Computed values

geminal-silanol-terminated α-quartz SiO2(0001) (9.7 OH nm⁻²), etch step (*O)Si(OH)3 + HF(g) → *OH + SiF(OH)3(g) (HF breaking the last Si-O back bond; once the site has reacted with 1 H2O), 1.44 nm² cell
functional: rev-vdW-DF2//r2SCAN+rVV10
remark: not checked against measurements
E_ads = E(surface + reactant) − E(surface) − E(reactant): -0.29 eV
E_rxn (non-interacting products minus non-interacting reactants): 0.37 eV
relative energy of the adsorbed product state (separated reactants = 0): -0.79 eV
desorption energy E_des of the volatile product: 1.16 eV

chlorine-terminated Si(001)-2×1 surface, reaction SiH2(g) + Cl* → SiH2Cl* (insertion in a surface bond) at a surface Ge atom next to Si, 2.36 nm² cell
functional: rev-vdW-DF2//r2SCAN+rVV10
remark: not checked against measurements; a structure isn't fully relaxed
adsorption energy before reaction, E(adsorbed) − E(separated): -1.83 eV
reaction energy from separated reactants to product: -2.99 eV

bare Si(001)-2×1 surface, reaction AsH3(g) → AsH2* + H* (dissociative adsorption) at facing atoms of two dimer rows (bare Si and bare Si), 2.36 nm² cell
functional: rev-vdW-DF2//r2SCAN+rVV10
remark: not checked against measurements
adsorption energy before reaction, E(adsorbed) − E(separated): -0.86 eV